DFT results

AgCuPd in P3m1; DFT (r2SCAN); volume 14.6 Å³ per atom